RPBE on r2SCAN geometries gives Nb on W's site in WSi2 in I4/mmm (rich limits set by the pure elements or spontaneous vacancies, ignoring other compounds) (remark: not checked against measurements; may not be converged with the cell's size) a defect formation energy of dissolved Nb, W-rich chemical potentials, bulk Nb reference of -0.53 eV and a defect formation energy of dissolved Nb, Si-rich chemical potentials, bulk Nb reference of -1.44 eV.
r2SCAN+rVV10 predicts that perovskite-type SrTiO3 in which sodium replaces 4 of the strontium atoms and niobium replaces 4 of the titanium atoms in 8 formula units (single stress-free SQS cell, P1) (remark: not checked against measurements) has an effective coordination number (ECoN) of Na of 8.4, a largest deviation of Na from its ideal lattice site of 0.44 Å, a mean titanium–ligand distance of 1.934 Å, a d_min of Ti bonds of 1.792 Å, an effective coordination number (ECoN) of Ti of 5.3 and a largest deviation of Ti from its ideal lattice site of 0.22 Å.
rev-vdW-DF2//r2SCAN+rVV10 predicts that the reaction O-SnMe(NMe2)2* + O3 → O-Sn(NMe2)2(OOOMe)* (oxidant's insertion; following O-H* + SnMe(NMe2)3 → O-SnMe(NMe2)2* + HNMe2; the grafted Sn is bonded to one O of the surface) on α-cristobalite SiO2(101) with 4.9 single Si-OH groups per nm² (1.63 nm² simulation cell) (remark: not checked against measurements; a spin crossing wasn't calculated; a structure isn't fully relaxed; its electronic state is in doubt; one determinant describes ozone poorly; the surface has already gained unpaired spins) has a barrier height referenced to the adsorbed state of 0.94 eV.
r2SCAN on HSE06 geometries gives a substitutional Hg impurity at the Al site (Hg(Al)) in corundum (alumina) (charge 0, spin 1/2, about C1 symmetry, nucleus: O with 3 Al at 1.80 to 1.92 Å and 1 Hg at 2.09 Å, 2.83 Å from the atom with the most spin) (remark: in a test radical the isotropic part was over 25% off the all-electron value) an a_iso(¹⁷O) of -4.00 MHz and an electron–nuclear dipolar coupling constant T for ¹⁷O (A∥ = A_iso + 2T) of -7.38 MHz.
PBE0-D3(BJ)//ωB97X-D3(BJ) predicts that the pre-reaction adduct of the vapor-phase abstraction Al(N(CH3)2)3 + NH2 → Al(CH3NCH2)(N(CH3)2)2 + NH3 (2S+1 = 2) (remark: not checked against measurements) has a relative enthalpy at 298 K (vs. separated reactants) of -188.8 kJ mol⁻¹.
RPBE on r2SCAN+rVV10 geometries predicts that a shorted FeCAP made of (001)-oriented Pca21 ZrO2 and (111)-oriented, titanium-terminated TiN electrodes (8 cation planes thick, rock-salt TiN strained to fit the film, abrupt single-domain model, polarization counted from cubic fluorite, with 1/2 O added for each outermost cation at its top interface, polarized toward the top interface) (remark: not checked against measurements; a band edge is near the Fermi level in r2SCAN+rVV10, so carriers may spill into the film in the reference capacitor; electrons in the film probably pin an interface's barrier in the reference capacitor) has a change in conduction band offset at the top electrode relative to the stoichiometric interface of 0.08 eV.
r2SCAN ΔSCF on r2SCAN+rVV10 geometries predicts that a surface Zn atom (bonded to 3 O, and to S of the adsorbate; 1.4 Å below the adsorbate-free surface's top heavy atom) beside reacted EtSH (split into C2H5S (on Zn) and H2O (with OH from the slab, with no bond to the surface)) on hydroxylated wurtzite ZnO(10-10) with 3.0 terminal OH, 3.0 bridging OH and 3.0 H2O per nm² (coverage = 0.75/nm2) (remark: its lab check passed, but had no case like this; other products may be lower) has a XPS chemical shift of Zn 2p3/2 from the substrate component of 0.06 eV, an initial-state term of ΔE_B(Zn 2p3/2) relative to the substrate line of 0.19 eV and a final-state (screening) contribution to the Zn 2p3/2 binding energy shift from the substrate line of -0.13 eV.
HSE06 gives an O vacancy near the interface of amorphous Y2O3 on amorphous SiO2 (2.7 Å into the amorphous Y2O3 from interface 1, at a site bonded to 4 Y) (remark: one site in one model; this method missed its lab check) an isotropic 89Y hyperfine parameter at the most spin-polarized atom in charge state +1 of -64.0 MHz.
r2SCAN on HSE06 geometries predicts that a substitutional Ni impurity at the Ge site (Ni(Ge)) in rutile germanium dioxide (charge -2, spin 1, about D2h symmetry, nucleus: Ge with 6 O at 1.81 to 1.96 Å, 3.39 Å from the atom with the most spin, mean of 4 alike) has a germanium-73 quadrupole coupling constant (QCC) of -11.4 MHz and a local spin population from Voronoi analysis of 0.002 electrons.
HSE06 predicts that a substitutional Zn impurity at the Hf site (Zn(Hf)) in ordered Hf0.5Zr0.5O2 in Pc, #7 (spin magnetic moments of 1 and 0 μB in charge states -1 and -2, respectively) (remark: one charge is never the lowest (negative U)) has a (-/2-) defect level above the top of the valence band of 1.03 eV and a (-/2-) defect level below the bottom of the conduction band of 4.59 eV.
r2SCAN+rVV10 gives a surface O atom (bonded to 2 Ga; 1.0 Å below the adsorbate-free surface's top heavy atom) beside the adsorbed product of the step O-H* + O-Ta(NMe2)4* → (O)2Ta(NMe2)3* + HNMe2 (earlier: Ta(NMe2)5 binds at O-H and loses NMe2 as HNMe2) on amorphous InGaZnO4 with 6.9 OH per nm² (coverage 0.86 per nm²) (remark: one small patch, and a learned potential made the glass; the surface is metastable, as it has a lower form; the product may have lower forms) a shortest O–Ga bond of 1.77 Å and a largest bonded O–Ga distance of 1.82 Å.
r²SCAN predicts that a freestanding 0.78-nm-thick (101)-oriented thin film of ditantalum silicide in I4/mcm, #140 (12 atomic layers, Ta termination top and bottom, bulk-truncated d_12(Ta–Si) = 0.34 Å) (remark: this method missed its lab check on elements' work functions) has a workfunction ϕ of 4.04 eV.
HSE06-D3(BJ)//r2SCAN+rVV10 gives the reaction H2(g) + Cl* → H* + HCl(g) (exchange with a surface group; the molecule's H atom bonds to the surface group's Cl atom, and the rest of the molecule stays on the surface) at a surface In atom on otherwise clean InP(111)A-(2×2) (H* on an P next to the site, 1.80 nm² cell) (remark: not checked against measurements; the products lie above the transition state; the saddle covers only part of the step) an E_act, measured from the start of the reaction coordinate of 0.43 eV, a ΔE‡ measured from the infinitely separated reactants of 0.33 eV and an effective energy barrier including the desorption step (largest climb from any state to any later state) of 1.41 eV.
GGA-PBEsol gives tetragonal (P42/nmc) ZrO2 with Al on 12.5% of the cation sites and compensating vacancies on 3.12% of the O sites (clamped to the polar phase's (001) plane at +2% biaxial strain, in its own lowest orientation, one quasi-random Zr28Al4O62 cell) (remark: not checked against measurements; the tetragonal cell is distorted, and is tetragonal only on average) a pseudocubic short-axis length of 5.028 Å, an intermediate pseudocubic lattice parameter of 5.109 Å and a max(a_pc, b_pc, c_pc) of 5.366 Å.
r2SCAN+rVV10 gives the reaction Si-C + H2S → Si-SH + H-C of one molecule with one Si-C bond in OSG network (SiCOH) of composition Si32C16O48H32 whose bridging units are 25% CH2 (single typical site prior to adsorption: bond length 1.85 Å, Si to be attacked with 2 O and 2 C neighbors, departing C with 2 H and 2 Si neighbors at 110°, 110° and 111° to the bond) (remark: the glass is a bond-switching model) a Bader charge on the attacked Si atom of 3.03 e and a QTAIM charge of the leaving C atom of -1.45 e.
dielectric-dependent range-separated hybrid r2SCAN predicts that freestanding 2H-WS2 (monolayer, 2% biaxial tensile strain) with one adsorbed Au atom (remark: such values missed their lab check) has a (+/0) defect level above the top of the valence band of 0.66 eV, a (+/0) defect level below the bottom of the conduction band of 1.76 eV and a defect level ε(+1/0) with respect to the vacuum level of -5.66 eV.